Computed values

- L12 TaCo3 in Pm-3m, zirconium on the tantalum site (ZrTa), 1-in-8 replacement: r2SCAN DOS near EF (about ±0.4 eV) 0.866 states/eV per atom
- FeCo6Pt in P4/mmm: PBEsol DOS near EF (about ±0.4 eV) 1.201 states/eV per atom, spin polarization around the Fermi energy -50.70 %, largest on-site spin moment 2.526 μ_B
- PtMoSe3Te in P3m1: LDA DOS near EF (about ±0.4 eV) 0.476 states/eV per atom
- MoSiC2 in P3m1, Nb substituting for Mo, 25% Nb: LDA DOS near EF (about ±0.4 eV) 0.312 states/eV per atom
- WN in P63mc: r2SCAN+SOC DOS near EF (about ±0.4 eV) 0.625 states/eV per atom
- Ti in P6/mmm, neutral interstitial hydrogen (H_i), 36-atom host supercell: r2SCAN DOS near EF (about ±0.4 eV) 0.979 states/eV per atom
- PtNiCuAl3 in I4/mmm, neutral Pt-on-Ni antisite (site 2 of 2), 24-atom cell: PBEsol DOS near EF (about ±0.4 eV) 0.267 states/eV per atom
- BeTiNi2 in P4/mmm: PBEsol DOS near EF (about ±0.4 eV) 0.693 states/eV per atom, polycrystalline shear modulus in the Voigt-Reuss-Hill approximation 78.74 GPa, Young's modulus (Voigt–Reuss–Hill average) 206.6 GPa, elastic constant C11 252.4 GPa, elastic constant C12 132.5 GPa, elastic constant C13 149.8 GPa
- Nb2CP MAX phase, molybdenum on the niobium site (MoNb), 1-in-16 replacement: rSCAN DOS near EF (about ±0.4 eV) 0.348 states/eV per atom
- ordered Zr0.5Ti0.5N in P4/mmm, neutral zirconium vacancy (VZr), 32-atom host supercell: PBE DOS near EF (about ±0.4 eV) 0.405 states/eV per atom
- AgAu2In in F222: PBE DOS near EF (about ±0.4 eV) 0.270 states/eV per atom
- TaWS2Se2 in P-6m2, nitrogen on the sulfur site (NS), 1-in-8 replacement: LDA DOS near EF (about ±0.4 eV) 0.428 states/eV per atom